crystal, space group, method, remark, result
Fe2RuIn3, P4/mmm, DFT (r2SCAN), doubtful, elastic stiffness coefficient c11 144.8 GPa; elastic stiffness coefficient c12 109.2 GPa; elastic stiffness coefficient c13 91.38 GPa; elastic stiffness coefficient c33 182.7 GPa; elastic stiffness coefficient c44 -44.29 GPa
Mo5Ru3, P4/mmm, MACE-MPA-0 (machine-learned potential), -, elastic stiffness coefficient c11 225.4 GPa; elastic stiffness coefficient c12 313.7 GPa; elastic stiffness coefficient c13 250.2 GPa; elastic stiffness coefficient c33 356.8 GPa; elastic stiffness coefficient c44 61.02 GPa
LaCuAu2, I4/mmm, vdW-DF-C09, doubtful: the cell is unstable against strain in DFT, elastic stiffness coefficient c11 83.96 GPa; elastic stiffness coefficient c12 152.8 GPa; elastic stiffness coefficient c13 110.2 GPa; elastic stiffness coefficient c33 132.2 GPa; elastic stiffness coefficient c44 -18.28 GPa
SnGeP2, I-42d, DFT-PBEsol, doubtful: the cell is unstable against strain in DFT, elastic stiffness coefficient c11 95.16 GPa; elastic stiffness coefficient c12 49.80 GPa; elastic stiffness coefficient c13 34.02 GPa; elastic stiffness coefficient c33 38.70 GPa; elastic stiffness coefficient c44 19.61 GPa
V2RhGa, P4/mmm, DFT-PBEsol, doubtful: the cell is unstable against strain in DFT, elastic stiffness coefficient c11 216.2 GPa; elastic stiffness coefficient c12 240.7 GPa; elastic stiffness coefficient c13 172.4 GPa; elastic stiffness coefficient c33 286.3 GPa; elastic stiffness coefficient c44 96.39 GPa
Na2MgSnSe4, I-4, PET-OMAD-S (machine-learned potential), doubtful: it relaxed to a cell whose proportions differ from the given one's by over 8%, elastic stiffness coefficient c11 55.70 GPa; elastic stiffness coefficient c12 20.55 GPa; elastic stiffness coefficient c13 21.19 GPa; elastic stiffness coefficient c33 16.65 GPa; elastic stiffness coefficient c44 12.37 GPa
MnGa2Sn6, P-62m, MACE-MPA-0 (machine-learned potential), not the ground state, elastic stiffness coefficient c11 34.55 GPa; elastic stiffness coefficient c12 41.44 GPa; elastic stiffness coefficient c13 27.28 GPa; elastic stiffness coefficient c33 52.31 GPa; elastic stiffness coefficient c44 15.69 GPa
CuY2S3, P-3m1, SevenNet-l3i5 (machine-learned potential), doubtful: the cell is unstable against strain in DFT, elastic stiffness coefficient c11 60.79 GPa; elastic stiffness coefficient c12 100.2 GPa; elastic stiffness coefficient c13 61.85 GPa; elastic stiffness coefficient c33 113.9 GPa; elastic stiffness coefficient c44 -56.98 GPa
Ti2Mo2GeSi, P4mm, DFT-PBEsol, doubtful: the cell is unstable against strain in DFT, elastic stiffness coefficient c11 196.3 GPa; elastic stiffness coefficient c12 252.6 GPa; elastic stiffness coefficient c13 94.86 GPa; elastic stiffness coefficient c33 368.1 GPa; elastic stiffness coefficient c44 61.43 GPa
PbHgSnS3, P3m1, PET-OMat-S (machine-learned potential), -, elastic stiffness coefficient c11 42.87 GPa; elastic stiffness coefficient c12 55.84 GPa; elastic stiffness coefficient c13 24.37 GPa; elastic stiffness coefficient c33 43.58 GPa; elastic stiffness coefficient c44 -25.94 GPa
FeIr2Cd3, P4/mmm, MACE-MPA-0 (machine-learned potential), not the ground state, elastic stiffness coefficient c11 119.9 GPa; elastic stiffness coefficient c12 133.2 GPa; elastic stiffness coefficient c13 135.7 GPa; elastic stiffness coefficient c33 167.0 GPa; elastic stiffness coefficient c44 92.59 GPa
CsNbO3, R3m, DFT-PBEsol, doubtful: the cell is unstable against strain in DFT, elastic stiffness coefficient c11 156.3 GPa; elastic stiffness coefficient c12 47.35 GPa; elastic stiffness coefficient c13 15.87 GPa; elastic stiffness coefficient c33 164.4 GPa; elastic stiffness coefficient c44 9.52 GPa
TiPd2Cd, P4/mmm, DFT-PBEsol, doubtful: the cell is unstable against strain in DFT, elastic stiffness coefficient c11 129.2 GPa; elastic stiffness coefficient c12 155.0 GPa; elastic stiffness coefficient c13 131.5 GPa; elastic stiffness coefficient c33 152.2 GPa; elastic stiffness coefficient c44 63.23 GPa
Pb3Ge2S3Se2, R3m, PET-MAD-S 1.6 (machine-learned potential), doubtful: the cell is unstable against strain in DFT, elastic stiffness coefficient c11 85.28 GPa; elastic stiffness coefficient c12 26.31 GPa; elastic stiffness coefficient c13 29.01 GPa; elastic stiffness coefficient c33 44.40 GPa; elastic stiffness coefficient c44 1.01 GPa
Ba2AuCu2, R-3m, DFT-PBEsol, -, elastic stiffness coefficient c11 56.51 GPa; elastic stiffness coefficient c12 42.68 GPa; elastic stiffness coefficient c13 1.86 GPa; elastic stiffness coefficient c33 28.34 GPa; elastic stiffness coefficient c44 -6.63 GPa; ħω_p (directional average) 2.997 eV
InSnSb, F-43m, PBEsol+D3(BJ), doubtful: the cell is unstable against strain in DFT, elastic stiffness coefficient c11 39.19 GPa; elastic stiffness coefficient c12 48.37 GPa; elastic stiffness coefficient c44 -18.40 GPa
AuNbF6, Fm-3m, SevenNet-l3i5+D3(BJ) (machine-learned potential), doubtful: the cell is unstable against strain in DFT, elastic stiffness coefficient c11 39.75 GPa; elastic stiffness coefficient c12 29.32 GPa; elastic stiffness coefficient c44 0.20 GPa
ZnYAl4, P-3m1, DFT-PBEsol, doubtful: the cell is unstable against strain in DFT, elastic stiffness coefficient c11 110.8 GPa; elastic stiffness coefficient c12 56.74 GPa; elastic stiffness coefficient c13 49.03 GPa; elastic stiffness coefficient c33 150.0 GPa; elastic stiffness coefficient c44 -80.91 GPa
NaAlS2, R-3m, PET-MAD-S 1.6 (machine-learned potential), doubtful: the cell is unstable against strain in DFT, elastic stiffness coefficient c11 102.1 GPa; elastic stiffness coefficient c12 25.46 GPa; elastic stiffness coefficient c13 12.31 GPa; elastic stiffness coefficient c33 186.1 GPa; elastic stiffness coefficient c44 -26.49 GPa
MoFe3, I4/mmm, EAM (force field), doubtful: it relaxed to a cell whose proportions differ from the given one's by over 8%, elastic stiffness coefficient c11 47.49 GPa; elastic stiffness coefficient c12 210.1 GPa; elastic stiffness coefficient c13 122.8 GPa; elastic stiffness coefficient c33 195.0 GPa; elastic stiffness coefficient c44 70.21 GPa
SrMgAsCl, R3m, PET-OMat-S (machine-learned potential), doubtful: the cell is unstable against strain in DFT, elastic stiffness coefficient c11 62.80 GPa; elastic stiffness coefficient c12 13.35 GPa; elastic stiffness coefficient c13 1.33 GPa; elastic stiffness coefficient c33 15.82 GPa; elastic stiffness coefficient c44 -3.88 GPa
MgZr2In, Fm-3m, DFT-PBEsol, doubtful: the cell is unstable against strain in DFT, elastic stiffness coefficient c11 80.45 GPa; elastic stiffness coefficient c12 98.60 GPa; elastic stiffness coefficient c44 67.58 GPa
WPtAgAl, F-43m, SevenNet-l3i5 (machine-learned potential), -, elastic stiffness coefficient c11 183.1 GPa; elastic stiffness coefficient c12 216.7 GPa; elastic stiffness coefficient c44 -559.6 GPa
Zr5Ta, P-62m, DFT (r2SCAN), doubtful: the cell is unstable against strain in DFT, elastic stiffness coefficient c11 112.5 GPa; elastic stiffness coefficient c12 123.5 GPa; elastic stiffness coefficient c13 75.97 GPa; elastic stiffness coefficient c33 191.8 GPa; elastic stiffness coefficient c44 22.75 GPa